First-principles data

formula, symmetry, case, theory, volume [Å³ per atom]
Pb2CGe, No. 156, -, PBE, 26
ReMoSSe3, No. 156, -, PBE+D3(BJ), 19
AuCo4InS8, F-43m, at 4 GPa, PBE, 16
Er4Ni7Ge6, No. 229, -, PBE, 16
Tl4AsF, No. 166, uniaxially strained by +2% along [11-20], PBEsol, 25
ScLuO3, No. 156, uniaxially strained by -3% along [1-100], PBEsol, 12
InGa3Al2N6, No. 8, uniaxially strained by -1% along [010], PBE, 12
TaVCN, No. 157, uniaxially strained by -0.75% along [11-20], PBEsol, 10